Task: estimate the r2SCAN result for NiPd2Zn3Zr3 in P-62m.
Answer: width of hyperbolic range 0.00 eV and mean interband ε2 from 800 to 2500 nm 40

Q: What does r2SCAN give for Ga2Sn5Y4 in P2/m?
A: The width of hyperbolic range is 0.00 eV and the mean interband ε2 from 800 to 2500 nm is 33.

Task: estimate the r2SCAN result for Ga12Al6Sn in R-3m.
Answer: width of hyperbolic range 0.00 eV and mean interband ε2 from 800 to 2500 nm 120

Task: estimate the r2SCAN result for V2W3 in P-1.
Answer: width of hyperbolic range 0.00 eV and mean interband ε2 from 800 to 2500 nm 41